Calculated properties

We ran r2SCAN+SOC on the (100) surface of NbW2Mo4 (I4mm) (7.9 Å film) and found that its electron work function is 3.97 eV.
When a (001) film of Nb2Cu (about 9 Å thick, with Cr for the outermost Nb) is calculated with v2-sregTM, the electron work function is 3.98 eV.
When a (112̄0)-oriented surface of scandium monoselenide (ScSe) (P6₃/mmc, no. 194) (7.5 Å film) is calculated with r²SCAN, the electron work function is 3.18 eV.
When a Ca₃Pt₂In₃(101̄0) slab (P6̄2m, no. 189) (6.4 Å film) is calculated with PBEsol, the electron work function is 3.02 eV.
We ran r²SCAN on a Mg₂YIn₃(100) slab (Cmmm, no. 65) (9.0 Å film) and found that its electron work function is 3.87 eV.
When a MoRu₇(112̄0) slab (P6̄m2, no. 187) (6.8 Å film) is calculated with MVS, the electron work function is 4.33 eV.
When a WCr₄(110) slab (I4/m, no. 87) (13.7 Å film) is calculated with HSE06, the electron work function is 3.84 eV.
We ran HSE06 on a thin film exposing the (001) face of RuInO₄ (about 8 Å thick (on the ordered crystal's own axes), with S for the outermost O) (remark: doubtful) and found that its electron work function is 6.20 eV.